tetragonal Ba₂SrTi₂O₇ in I4mm, no. 107; DFT-r2SCAN; energy of formation: -3.34 eV per atom